Calculated properties

Formula & Space group & Case & Method & Result \\
\hline
triclinic Na₂Ba₂UO₂S₄ & P-1 & oxygen-on-sulfur antisite (O(S)), 2i, frac. coords. 0.1 0.2 0.62, growth conditions minimizing the defect's E_form & r²SCAN with HSE06 band edges & formation energy with Fermi level at valence band top (charge +1) -0.05 eV; formation energy with Fermi level at valence band top (charge 0) 0.46 eV \\
(100) monoclinic Ca₂Rh₂Ga₃Sn surface & Cm & Ca termination above Sn and, on the other side, Ca termination above 2 Ga & r2SCAN meta-GGA & mean surface energy 0.81 J/m²; mean tensile surface stress averaged over directions 0.5 N/m \\